Simulation summary

We ran r²SCAN on SrPd2InSi (space group P4/nmm) and found that its B0 is 91 GPa. We ran r²SCAN on MgHfPd2Ga2 (space group P-3m1) and found that its B0 is 103 GPa. When Sc2HfIr3Ge3 (space group Amm2) is calculated with r²SCAN, the ε1 at 633 nm is 6.5 and the ε2 at 633 nm is 19. We ran r²SCAN on ZrNb2Mo (space group Immm) and found that its abs(CQ) for Nb is 9.97 MHz, its highest NQR transition frequency for Nb is 1.53 MHz, its Vzz at the Mo nucleus is 2.98 ×10²¹ V/m², its asymmetry parameter η of the Mo EFG tensor is 0.57, its abs(CQ) for Mo is 1.59 MHz and its highest NQR transition frequency for Mo is 0.451 MHz. We ran r²SCAN on Mg7Au2In (space group I4/mmm) and found that its ρλ along the worst axis is 17.3 ×10⁻¹⁶ Ω m². We ran r²SCAN on CeLu3Ru3 (space group R3m) and found that its Vzz at the Lu nucleus is 20.9 ×10²¹ V/m², its asymmetry parameter η of the Lu EFG tensor is 0.42, its abs(CQ) for Lu is 1766 MHz, its highest NQR transition frequency for Lu is 371 MHz, its Vzz at the Ru nucleus is 13.1 ×10²¹ V/m² and its asymmetry parameter η of the Ru EFG tensor is 0.23. We ran r2SCAN shifted to the HSE06 gap on PbSb2O6-type SrSb2O6 (space group P-31m) and found that its real part of the refractive index at 589 nm with the electric field perpendicular to c is 1.83 and its refractive index along the c axis at 589 nm is 1.78. When C12H12N2O5SZn (space group P-1) is calculated with r2SCAN+rVV10, the hole mass along the a-axis is 49 m_e. We ran r²SCAN on HfNbN2 (space group Pbcm) and found that its Vzz at the Hf nucleus is 2.11 ×10²¹ V/m², its asymmetry parameter η of the Hf EFG tensor is 0.29, its abs(CQ) for Hf is 172 MHz, its highest NQR transition frequency for Hf is 36.6 MHz, its Vzz at the Nb nucleus is -1.19 ×10²¹ V/m² and its asymmetry parameter η of the Nb EFG tensor is 0.01. We ran r²SCAN on Ca2Au4AlSi3 (space group P-4m2) and found that its ε1 at 633 nm is -2.5 and its ε2 at 633 nm is 11. We ran r²SCAN on HfZn2In (space group P4/mmm) and found that its Vzz at the Hf nucleus is -5.15 ×10²¹ V/m², its asymmetry parameter η of the Hf EFG tensor is 0.00, its abs(CQ) for Hf is 420 MHz, its highest NQR transition frequency for Hf is 89.9 MHz, its Vzz at the Zn nucleus is 5.25 ×10²¹ V/m² and its asymmetry parameter η of the Zn EFG tensor is 0.14. When LaNiCuSn2 (space group P4/nmm) is calculated with r²SCAN, the DOS at the Fermi level is 0.42 per eV per atom.